Relaxed structures from a DFT study of Al on Si's site next to Se on Si's site in Si (Fd-3m)

They can include metastable forms and reference structures, such as a clean host or a free molecule. Learned potentials proposed many of the starting structures, and made any amorphous part.

A periodic cell (AlSeSi254, net moment 1 μB), relaxed in DD-r2SCAN (8.5% exact exchange):
256
Lattice="-10.8755 10.8755 10.8755 10.8755 -10.8755 10.8755 10.8755 10.8755 -10.8755" pbc="T T T"
Si 10.876 8.158 -8.159
Si 8.156 10.874 -8.158
Si 9.519 6.8 -6.797
Si 6.796 9.516 -6.798
Si 8.155 8.156 -5.439
Si 13.59 8.158 -5.439
Si 10.877 10.872 -5.439
Si 5.459 16.289 -5.435
Si 4.08 4.087 -4.071
Si 6.795 6.798 -4.079
Si 12.233 6.795 -4.081
Si 9.514 9.515 -4.081
Si 6.794 12.234 -4.082
Si 4.08 14.951 -4.075
Si 5.435 2.716 -2.718
Si 16.31 2.719 -2.717
Si 2.715 5.445 -2.711
Si 8.153 5.435 -2.722
Si 13.591 5.43 -2.726
Si 5.427 8.157 -2.727
Si 10.869 8.15 -2.724
Si 2.717 10.877 -2.719
Si 8.149 10.873 -2.726
Si 5.438 13.591 -2.717
Si 2.718 16.308 -2.713
Si 4.076 1.358 -1.358
Si 9.519 1.358 -1.356
Si 14.952 1.359 -1.358
Si 6.795 4.076 -1.359
Si 12.234 4.063 -1.373
Si 4.077 6.801 -1.356
Si 9.511 6.792 -1.362
Si 14.955 6.79 -1.368
Si 1.359 9.517 -1.358
Si 6.781 9.516 -1.373
Si 12.23 9.512 -1.369
Si 4.077 12.234 -1.358
Si 9.509 12.237 -1.368
Si 1.361 14.95 -1.355
Si 1.358 4.092 -1.344
Si -0.001 0 -0.001
Si 5.438 -0.001 0.002
Si 10.878 0 0.003
Si 16.31 0 0.003
Si 2.718 2.719 0.002
Si 8.154 2.716 0
Si 13.593 2.717 0
Si 0 5.446 0.01
Si 5.434 5.436 0
Si 10.872 5.414 -0.022
Si 16.31 5.437 0.003
Si 13.566 8.126 -0.017
Si 2.718 8.159 0.003
Si 8.132 8.154 -0.022
Si 10.845 10.848 -0.017
Si 0 10.878 0
Si 5.435 10.875 0
Si 2.718 13.592 0.003
Si 8.155 13.592 0.003
Si 12.215 6.764 1.343
Si 9.483 9.497 1.343
Si 4.076 -1.359 1.359
Si 9.521 -1.358 1.366
Si 14.952 -1.358 1.361
Si 20.391 -1.36 1.358
Si 1.359 1.358 1.359
Si 6.795 1.358 1.361
Si 12.235 1.36 1.361
Si 17.671 1.359 1.361
Si -1.356 4.076 1.361
Si 4.077 4.077 1.361
Si 9.512 4.075 1.358
Si 14.951 4.077 1.361
Si 1.36 6.802 1.366
Si 6.793 6.794 1.358
Si -1.357 9.516 1.36
Si 4.078 9.516 1.361
Si 1.36 12.233 1.361
Si 6.795 12.233 1.361
Si -1.358 14.956 1.358
Si 4.077 14.953 1.361
Si 1.358 17.672 1.358
Si 5.435 -2.716 2.719
Si 10.877 -2.718 2.723
Si 16.313 -2.718 2.717
Si 2.718 -0.001 2.718
Si 8.156 0.001 2.721
Si 13.593 0.001 2.72
Si 0.002 2.716 2.719
Si 5.435 2.716 2.719
Si 10.874 2.72 2.719
Si 16.313 2.717 2.72
Si -2.712 5.431 2.722
Si 2.719 5.438 2.721
Si 8.151 5.432 2.72
Si 13.593 5.436 2.72
Si 10.848 8.13 2.654
Si 0.001 8.158 2.723
Si 5.438 8.156 2.719
Si -2.714 10.873 2.721
Si 2.719 10.875 2.72
Si 8.155 10.875 2.72
Si 0 13.595 2.717
Si 5.435 13.595 2.72
Si -2.713 16.32 2.716
Si 2.717 16.314 2.718
Si 4.072 -4.073 4.077
Si 9.514 -4.075 4.079
Si 14.953 -4.075 4.079
Si 1.359 -1.36 4.076
Si 6.796 -1.359 4.078
Si 12.234 -1.357 4.079
Si -1.355 1.353 4.077
Si 4.076 1.358 4.077
Si 9.515 1.361 4.079
Si 14.952 1.36 4.078
Si -4.065 4.063 4.079
Si 1.36 4.078 4.078
Si 6.793 4.074 4.076
Si 12.234 4.079 4.079
Si -1.357 6.795 4.079
Si 4.08 6.797 4.079
Si 9.516 6.798 4.06
Si 14.97 6.764 4.098
Si -4.069 9.512 4.083
Si 1.361 9.516 4.079
Si 6.797 9.515 4.079
Al 12.204 9.485 4.109
Si -1.356 12.235 4.079
Si 4.078 12.233 4.078
Si 9.483 12.252 4.098
Si -4.068 14.965 4.085
Si 1.359 14.953 4.078
Si 5.427 -5.429 5.438
Si 10.869 -5.432 5.444
Si 16.311 -5.435 5.437
Si 8.155 -2.717 5.439
Si 13.59 -2.718 5.436
Si 5.438 0.002 5.437
Si 10.876 0.002 5.437
Si 16.31 0 5.435
Si -2.711 2.709 5.438
Si 2.72 2.719 5.437
Si 8.158 2.723 5.438
Si 13.594 2.72 5.439
Si 0.001 5.436 5.439
Si 5.442 5.44 5.438
Si 10.881 5.451 5.432
Si -2.714 8.15 5.444
Si 2.721 8.158 5.437
Si 8.169 8.163 5.432
Si 0.001 10.872 5.436
Si 5.438 10.876 5.439
Si -2.717 13.592 5.437
Si 2.718 13.592 5.435
Si 8.132 13.616 5.441
Si -0.001 16.312 5.436
Si -5.421 10.848 5.468
Si 9.511 -6.794 6.802
Si 6.795 -4.077 6.797
Si 12.234 -4.075 6.799
Si 4.078 -1.36 6.794
Si 9.519 -1.359 6.794
Si 14.947 -1.358 6.792
Si 1.359 1.359 6.794
Si 6.798 1.361 6.795
Si 12.234 1.361 6.798
Si -1.359 4.076 6.797
Si 4.08 4.08 6.795
Si 9.521 4.087 6.792
Si -4.076 6.792 6.802
Si 1.359 6.8 6.794
Si 6.805 6.803 6.792
Si 12.253 6.798 6.797
Si -6.781 9.497 6.83
Si -1.357 9.515 6.799
Si 4.08 9.515 6.798
Si 9.516 9.535 6.797
Si -4.071 12.237 6.804
Si 1.36 12.229 6.792
Si 6.793 12.237 6.801
Si -1.359 14.952 6.796
Si 4.077 14.951 6.794
Si 10.881 8.163 8.144
Si 0 13.584 8.148
Si 10.872 -8.135 8.181
Si 8.153 -5.434 8.16
Si 5.435 -2.718 8.154
Si 10.874 -2.717 8.158
Si 2.716 -0.002 8.152
Si 8.162 0.003 8.151
Si 0 2.717 8.154
Si 5.439 2.721 8.156
Si 10.875 2.723 8.155
Si -2.716 5.435 8.16
Si 2.721 5.444 8.151
Si 8.159 5.441 8.154
Si -5.416 8.154 8.181
Si 0.001 8.156 8.158
Si 5.442 8.157 8.155
Si -8.158 10.875 8.158
Si -2.712 10.873 8.164
Si 2.719 10.874 8.157
Si 8.151 10.875 8.162
Si 9.512 -9.514 9.52
Si 6.795 -6.797 9.518
Si 9.516 -4.077 9.518
Si 6.808 -1.366 9.505
Si 4.076 1.357 9.511
Si 9.518 1.361 9.515
Si -4.079 4.076 9.518
Si 1.353 4.089 9.505
Si 6.798 4.08 9.515
Si -6.796 6.794 9.52
Si -1.359 6.798 9.518
Si 4.08 6.799 9.515
Si 9.521 6.803 9.508
Si -9.517 9.515 9.516
Si -4.065 9.516 9.532
Si 1.36 9.516 9.517
Si 6.793 9.518 9.52
Si 8.154 -8.156 10.879
Si 8.159 -2.718 10.878
Si 5.459 0.008 10.854
Si 2.726 2.74 10.854
Si 8.157 2.721 10.874
Si -5.438 5.436 10.879
Si 0 5.441 10.878
Si 5.439 5.439 10.874
Si 10.875 5.44 10.871
Si -8.157 8.156 10.875
Si -2.711 8.157 10.886
Si 2.72 8.158 10.875
Si 8.158 8.157 10.871
Si 4.183 -1.479 12.13
Si 1.24 1.464 12.131
Si 6.805 -4.085 12.233
Si 6.802 1.357 12.237
Si -1.367 4.087 12.233
Si 4.076 4.084 12.237
Si -4.082 6.801 12.236
Si 1.359 6.801 12.235
Si 6.798 6.799 12.233
Se 2.796 0.078 13.517
Si 5.454 -2.749 13.622
Si -0.031 2.736 13.622
Si 5.459 2.74 13.587
Si -2.727 5.445 13.598
Si 2.716 5.443 13.597
Si -4.094 4.092 14.954
Si 1.355 4.089 14.958
Si 4.183 1.465 15.074
Si 2.783 -2.745 16.34
Si -0.027 0.065 16.34
Si 2.691 2.736 16.344
Si 1.339 1.377 17.706

A periodic cell (AlSeSi254, charge +1), relaxed in r2SCAN:
256
Lattice="-10.8885 10.8885 10.8885 10.8885 -10.8885 10.8885 10.8885 10.8885 -10.8885" pbc="T T T"
Si 9.527 9.528 -9.528
Si 10.892 8.171 -8.168
Si 8.166 10.886 -8.166
Si 9.536 6.816 -6.805
Si 6.806 9.527 -6.804
Si 13.609 8.164 -5.452
Si 5.444 5.449 -5.44
Si 10.888 5.444 -5.446
Si 8.169 8.166 -5.442
Si 8.166 13.609 -5.444
Si 4.082 4.094 -4.072
Si 9.53 4.086 -4.08
Si 6.805 6.809 -4.08
Si 12.25 6.807 -4.089
Si 4.082 9.526 -4.083
Si 9.526 9.533 -4.082
Si 6.794 12.25 -4.092
Si 5.444 2.726 -2.717
Si 10.888 2.72 -2.722
Si 8.164 5.445 -2.722
Si 13.6 5.432 -2.734
Si 2.722 5.452 -2.715
Si 5.442 8.168 -2.72
Si 10.886 8.158 -2.723
Si 2.724 10.889 -2.722
Si 8.15 10.89 -2.734
Si 5.444 13.613 -2.725
Si 2.72 16.321 -2.706
Si 4.083 1.362 -1.36
Si 9.536 1.361 -1.35
Si 6.805 4.086 -1.357
Si 12.25 4.078 -1.36
Si 4.082 6.81 -1.356
Si 9.521 6.808 -1.358
Si 1.365 9.526 -1.362
Si 6.801 9.529 -1.362
Si 4.083 12.251 -1.362
Si 9.501 12.254 -1.383
Si 1.36 14.962 -1.35
Si 4.081 17.693 -1.357
Si 1.359 20.415 -1.36
Si 13.536 8.077 -0.089
Si -0.001 0 0
Si 5.444 0.002 0
Si 10.892 -0.002 0.005
Si 16.329 -0.003 0.004
Si 2.721 2.723 0
Si 8.169 2.724 0
Si 13.609 2.714 -0.002
Si 19.057 2.717 0
Si 0.005 5.441 0
Si 5.442 5.446 0.001
Si 10.886 5.443 -0.009
Si 16.333 5.422 0
Si 2.724 8.17 0.004
Si 8.161 8.169 0.003
Si 0.007 10.89 -0.002
Si 5.444 10.891 0
Si 10.85 10.908 -0.013
Si 2.724 13.606 0.005
Si 2.719 19.055 0
Si 4.08 -1.359 1.36
Si 9.527 -1.362 1.362
Si 14.969 -1.362 1.364
Si 1.36 1.362 1.359
Si 6.806 1.362 1.361
Si 12.25 1.358 1.365
Si 17.695 1.357 1.36
Si -1.357 4.078 1.356
Si 4.082 4.083 1.36
Si 9.526 4.085 1.367
Si 14.97 4.069 1.362
Si 1.365 6.804 1.36
Si 6.801 6.804 1.363
Si 12.228 6.795 1.398
Si -1.347 9.528 1.362
Si 4.084 9.53 1.364
Si 9.52 9.529 1.363
Si 1.364 12.249 1.365
Si 6.804 12.251 1.361
Si -1.363 14.972 1.367
Si 4.084 14.971 1.362
Si 1.359 17.693 1.361
Si 5.44 -2.719 2.72
Si 10.887 -2.723 2.723
Si 16.332 -2.722 2.725
Si 2.72 0.002 2.72
Si 8.166 0 2.72
Si 13.608 -0.003 2.724
Si 0.001 2.72 2.724
Si 5.439 2.718 2.72
Si 10.887 2.72 2.722
Si 16.334 2.714 2.724
Si -2.71 5.432 2.732
Si 2.724 5.444 2.723
Si 8.15 5.432 2.724
Si 13.61 5.425 2.723
Si 0.008 8.164 2.724
Si 5.444 8.166 2.725
Si 10.85 8.153 2.742
Si -2.703 10.889 2.723
Si 2.724 10.89 2.724
Si 8.163 10.891 2.725
Si 0.002 13.611 2.722
Si 5.444 13.611 2.723
Si -2.711 16.349 2.724
Si 2.721 16.332 2.72
Si 14.972 -4.082 4.085
Si 1.361 -1.357 4.08
Si 6.806 -1.362 4.079
Si 12.248 -1.363 4.084
Si -1.363 1.361 4.082
Si 4.079 1.36 4.08
Si 9.525 1.359 4.084
Si 14.967 1.358 4.083
Si 1.36 4.085 4.082
Si 6.794 4.074 4.084
Si 12.241 4.077 4.092
Si 17.692 4.078 4.083
Si -1.356 6.807 4.083
Si 4.083 6.804 4.085
Si 9.501 6.783 4.088
Si 14.935 6.795 4.104
Si 1.364 9.531 4.083
Si 6.804 9.527 4.085
Si 12.208 9.458 4.124
Si -4.074 9.564 4.104
Si -1.356 12.258 4.092
Si 4.085 12.25 4.084
Si -4.062 14.997 4.088
Si 1.362 14.973 4.084
Si 8.169 -2.723 5.439
Si 13.61 -2.723 5.445
Si -0.001 0 5.442
Si 5.446 0.001 5.436
Si 10.89 0.001 5.443
Si 16.327 -0.002 5.44
Si 2.722 2.723 5.442
Si 8.166 2.722 5.442
Si 13.61 2.72 5.445
Si -5.436 5.443 5.446
Si 0.001 5.444 5.445
Si 5.444 5.441 5.447
Si 10.883 5.443 5.45
Si -2.722 8.158 5.446
Si 2.724 8.171 5.44
Si 8.161 8.166 5.449
Si 0.002 10.888 5.445
Si 5.444 10.889 5.445
Si -2.721 13.616 5.45
Si 2.72 13.609 5.443
Si 5.444 16.33 5.439
Si 13.59 8.153 5.482
Si -5.431 10.908 5.482
Si 10.879 10.875 5.453
Si 6.812 -4.091 6.797
Si 12.251 -4.087 6.803
Si 4.082 -1.361 6.791
Si 9.532 -1.366 6.8
Si 1.352 1.369 6.8
Si 6.803 1.36 6.8
Si 12.249 1.359 6.807
Si -1.365 4.086 6.802
Si 4.077 4.084 6.807
Si 9.524 4.08 6.809
Si 14.965 4.085 6.806
Si -4.087 6.808 6.811
Si 1.36 6.816 6.796
Si 6.801 6.805 6.808
Si 12.245 6.783 6.831
Si -6.807 9.529 6.812
Si -1.363 9.533 6.806
Si 4.084 9.528 6.805
Si 9.516 9.528 6.816
Si 1.362 12.25 6.807
Si 6.808 12.248 6.803
Si -4.062 12.254 6.831
Si 4.087 14.967 6.8
Si 5.444 -2.723 8.144
Si 2.721 0 8.147
Si 8.17 -5.449 8.162
Si 10.893 -2.723 8.164
Si 8.178 0.01 8.154
Si -0.006 2.727 8.165
Si 5.452 2.724 8.166
Si 10.89 2.722 8.167
Si -2.723 5.445 8.168
Si 8.165 5.446 8.167
Si 2.72 5.46 8.155
Si -5.447 8.169 8.172
Si -0.003 8.166 8.164
Si 5.442 8.168 8.168
Si 10.884 8.166 8.171
Si -8.169 10.891 8.169
Si -2.711 10.89 8.183
Si 2.721 10.886 8.166
Si 8.158 10.888 8.174
Si 5.444 13.605 8.164
Si 6.812 -6.814 9.52
Si 12.251 -6.808 9.524
Si 4.109 -4.111 9.5
Si 9.536 -4.091 9.52
Si 6.832 -1.387 9.5
Si 1.34 -1.325 9.518
Si 4.046 1.382 9.518
Si 9.532 1.36 9.529
Si -4.087 4.086 9.527
Si 1.356 4.109 9.505
Si 6.802 4.089 9.531
Si -1.364 6.809 9.527
Si 4.081 6.809 9.527
Si 9.524 6.805 9.531
Si -4.083 9.529 9.531
Si 1.359 9.528 9.526
Si 6.8 9.528 9.532
Si 4.084 12.245 9.526
Si 5.533 0.074 10.799
Si 8.188 -2.723 10.888
Si -2.727 2.726 10.888
Si 8.167 2.724 10.88
Si 2.702 2.76 10.875
Si -5.446 5.446 10.89
Si -0.005 5.449 10.888
Si 5.441 5.449 10.891
Si 10.886 5.441 10.889
Si -2.724 8.168 10.89
Si 2.719 8.166 10.889
Si 8.164 8.168 10.89
Si 6.832 -4.111 12.224
Se 4.129 -1.407 12.204
Si 1.32 1.402 12.181
Si -4.088 6.81 12.25
Si 1.359 6.806 12.249
Si 6.815 1.382 12.286
Si -1.372 4.094 12.25
Si 4.081 4.09 12.251
Si 6.806 6.809 12.251
Si -0.009 2.731 13.598
Si 5.457 2.76 13.63
Si 2.719 5.447 13.613
Si -2.73 5.452 13.61
Si 5.533 -2.812 13.685
Al 2.645 0.076 13.687
Si -1.353 1.357 14.968
Si 4.151 1.402 15.013
Si -4.08 4.081 14.97
Si 1.365 4.075 14.968
Si -6.805 6.804 14.968
Si -1.359 6.802 14.97
Si -2.717 2.718 16.329
Si 2.735 2.731 16.342
Si 0.004 5.439 16.329
Si 1.365 1.357 17.686
Si -1.357 4.078 17.689
Si 0.004 2.718 19.05
Si -1.359 1.359 20.412

A periodic cell (AlSeSi254, net moment 1 μB), relaxed in r2SCAN:
256
Lattice="-10.8885 10.8885 10.8885 10.8885 -10.8885 10.8885 10.8885 10.8885 -10.8885" pbc="T T T"
Si 10.889 8.167 -8.168
Si 8.166 10.887 -8.167
Si 9.53 6.808 -6.805
Si 6.804 9.528 -6.806
Si 8.164 8.166 -5.446
Si 13.606 8.168 -5.445
Si 10.89 10.885 -5.445
Si 5.466 16.309 -5.441
Si 4.085 4.091 -4.077
Si 6.803 6.806 -4.084
Si 12.248 6.803 -4.086
Si 9.525 9.526 -4.086
Si 6.802 12.248 -4.086
Si 4.085 14.968 -4.08
Si 5.441 2.72 -2.721
Si 16.329 2.723 -2.72
Si 8.162 5.441 -2.726
Si 13.607 5.437 -2.729
Si 2.718 5.451 -2.715
Si 5.433 8.167 -2.731
Si 10.881 8.16 -2.727
Si 2.72 10.89 -2.722
Si 8.159 10.885 -2.729
Si 5.444 13.608 -2.72
Si 2.721 16.327 -2.716
Si 4.081 1.359 -1.359
Si 9.53 1.36 -1.358
Si 14.97 1.36 -1.36
Si 6.803 4.081 -1.361
Si 12.248 4.068 -1.375
Si 4.081 6.809 -1.358
Si 9.522 6.8 -1.364
Si 14.974 6.799 -1.369
Si 1.361 9.528 -1.36
Si 6.789 9.527 -1.375
Si 12.245 9.523 -1.371
Si 4.082 12.248 -1.36
Si 9.521 12.252 -1.369
Si 1.363 14.968 -1.357
Si 1.36 20.415 -1.361
Si 1.36 4.097 -1.346
Si -0.001 0 -0.001
Si 5.444 -0.001 0.002
Si 10.891 0 0.003
Si 16.33 0 0.003
Si 2.721 2.723 0.002
Si 8.164 2.719 0
Si 13.609 2.72 0
Si 5.441 5.442 0
Si 10.885 5.42 -0.022
Si 16.33 5.443 0.003
Si 0 5.453 0.01
Si 13.582 8.136 -0.017
Si 2.721 8.169 0.003
Si 8.142 8.164 -0.022
Si 0.001 10.891 0
Si 5.442 10.888 0
Si 10.858 10.861 -0.016
Si 2.721 13.608 0.003
Si 8.165 13.608 0.003
Si 12.229 6.772 1.344
Si 9.494 9.508 1.344
Si 4.081 -1.361 1.361
Si 9.532 -1.36 1.367
Si 14.969 -1.359 1.363
Si 20.415 -1.362 1.36
Si 1.361 1.36 1.361
Si 6.803 1.36 1.362
Si 12.249 1.362 1.363
Si 17.692 1.36 1.362
Si -1.358 4.081 1.362
Si 4.081 4.082 1.362
Si 9.523 4.08 1.359
Si 14.969 4.081 1.363
Si 1.362 6.81 1.367
Si 6.801 6.802 1.359
Si -1.358 9.527 1.361
Si 4.083 9.528 1.363
Si 1.362 12.248 1.363
Si 6.803 12.248 1.363
Si -1.359 14.973 1.359
Si 4.082 14.97 1.362
Si 1.36 17.693 1.36
Si 5.441 -2.72 2.723
Si 10.89 -2.721 2.726
Si 16.332 -2.721 2.72
Si 2.721 -0.001 2.721
Si 8.166 0.001 2.724
Si 13.609 0.001 2.723
Si 0.002 2.72 2.723
Si 5.441 2.719 2.723
Si 10.887 2.723 2.722
Si 16.333 2.72 2.723
Si -2.716 5.437 2.725
Si 2.723 5.445 2.724
Si 8.16 5.438 2.723
Si 13.61 5.443 2.723
Si 10.86 8.139 2.657
Si 0.001 8.168 2.726
Si 5.444 8.166 2.722
Si -2.717 10.886 2.724
Si 2.723 10.888 2.723
Si 8.164 10.888 2.723
Si 0.001 13.611 2.72
Si 5.442 13.611 2.723
Si -2.716 16.339 2.719
Si 2.72 16.333 2.721
Si 4.077 -4.078 4.082
Si 9.525 -4.08 4.084
Si 14.971 -4.079 4.083
Si 1.36 -1.361 4.081
Si 6.804 -1.36 4.083
Si 12.249 -1.359 4.084
Si -1.357 1.355 4.082
Si 4.081 1.359 4.082
Si 9.526 1.363 4.084
Si 14.97 1.362 4.083
Si -4.07 4.068 4.084
Si 1.361 4.083 4.083
Si 6.801 4.079 4.081
Si 12.248 4.084 4.084
Si -1.359 6.803 4.084
Si 4.084 6.805 4.084
Si 9.527 6.805 4.065
Si 14.988 6.772 4.103
Si -4.073 9.523 4.088
Si 1.363 9.527 4.084
Si 6.805 9.527 4.084
Al 12.215 9.493 4.118
Si -1.358 12.25 4.083
Si 4.083 12.248 4.083
Si 9.494 12.267 4.103
Si -4.073 14.983 4.09
Si 1.361 14.971 4.083
Si 5.433 -5.436 5.444
Si 16.33 -5.441 5.444
Si 8.164 -2.72 5.445
Si 13.606 -2.721 5.443
Si 5.444 0.002 5.443
Si 10.889 0.002 5.444
Si 16.33 0 5.442
Si -2.714 2.712 5.444
Si 2.724 2.722 5.443
Si 8.168 2.727 5.444
Si 13.61 2.723 5.445
Si 0.001 5.443 5.445
Si 5.448 5.446 5.444
Si 10.894 5.457 5.439
Si 2.724 8.167 5.444
Si 8.179 8.172 5.439
Si 0.001 10.885 5.443
Si 5.444 10.889 5.445
Si -2.72 13.609 5.444
Si 2.721 13.608 5.442
Si 8.142 13.633 5.447
Si -0.001 16.331 5.443
Si 10.881 -5.439 5.451
Si -2.717 8.16 5.451
Si -5.428 10.861 5.474
Si 9.522 -6.803 6.81
Si 6.803 -4.082 6.805
Si 12.248 -4.08 6.807
Si 4.083 -1.361 6.802
Si 9.53 -1.361 6.802
Si 14.965 -1.36 6.8
Si 1.36 1.361 6.802
Si 6.807 1.363 6.803
Si 12.248 1.363 6.806
Si -1.36 4.081 6.805
Si 4.085 4.085 6.803
Si 9.533 4.092 6.8
Si -4.081 6.8 6.81
Si 1.361 6.808 6.802
Si 6.813 6.811 6.8
Si 12.268 6.806 6.805
Si -6.789 9.508 6.838
Si -1.359 9.526 6.807
Si 4.084 9.527 6.806
Si 9.527 9.546 6.805
Si 1.362 12.244 6.8
Si -4.076 12.252 6.812
Si 6.801 12.252 6.809
Si -1.361 14.97 6.804
Si 4.081 14.969 6.802
Si 10.885 -8.144 8.191
Si 8.162 -5.44 8.17
Si 5.442 -2.721 8.164
Si 10.887 -2.72 8.168
Si 2.719 -0.002 8.161
Si 8.172 0.003 8.16
Si 0 2.72 8.164
Si 5.446 2.724 8.165
Si 10.888 2.727 8.165
Si -2.719 5.441 8.17
Si 8.169 5.448 8.163
Si 2.725 5.451 8.16
Si -5.423 8.164 8.191
Si 0.001 8.166 8.168
Si 5.448 8.167 8.165
Si 10.894 8.172 8.153
Si -8.167 10.888 8.168
Si -2.716 10.885 8.173
Si 2.723 10.887 8.166
Si 8.16 10.888 8.173
Si 0 13.6 8.158
Si 9.523 -9.525 9.531
Si 6.803 -6.805 9.53
Si 9.528 -4.082 9.53
Si 6.816 -1.367 9.516
Si 4.081 1.359 9.522
Si 9.529 1.363 9.526
Si -4.083 4.081 9.53
Si 1.354 4.094 9.517
Si 6.807 4.085 9.526
Si -6.804 6.802 9.531
Si -1.36 6.806 9.53
Si 4.085 6.808 9.526
Si 9.533 6.811 9.519
Si -4.07 9.527 9.543
Si 1.361 9.528 9.528
Si 6.801 9.53 9.532
Si 8.164 -8.166 10.892
Si 8.169 -2.721 10.891
Si 5.466 0.009 10.867
Si 2.73 2.744 10.867
Si 8.167 2.724 10.886
Si -5.444 5.442 10.892
Si 0 5.447 10.891
Si 5.446 5.446 10.886
Si 10.888 5.446 10.884
Si -8.167 8.166 10.888
Si -2.714 8.167 10.899
Si 2.724 8.168 10.888
Si 8.168 8.167 10.884
Si 4.189 -1.48 12.144
Si 1.242 1.467 12.144
Si 6.813 -4.09 12.247
Si -1.368 4.091 12.247
Si 1.36 6.809 12.25
Si 6.807 6.808 12.248
Si 6.811 1.359 12.251
Si 4.081 4.089 12.251
Si -4.086 6.809 12.251
Se 2.797 0.075 13.536
Si 5.46 -2.752 13.638
Si -0.03 2.739 13.639
Si 5.466 2.744 13.602
Si 2.719 5.45 13.613
Si -2.73 5.451 13.614
Si -4.099 4.097 14.972
Si 1.356 4.094 14.976
Si 4.188 1.467 15.091
Si 2.787 -2.75 16.36
Si -0.028 0.065 16.36
Si 2.694 2.739 16.363
Si 1.341 1.378 17.727
